DFT results

r²SCAN+rVV10 gives the 180° wall between polar domains on the (31-40) plane of wurtzite SiC (an IDB* with a kink every 3½ cells, whose step moves those kinks, at +2% biaxial strain across the polar axis) a mean Si bond length inside a domain of 1.908 Å, a mean bond length of Si at the wall of 1.900 Å and an avg. Si bond length, DW migration TS of 1.897 Å.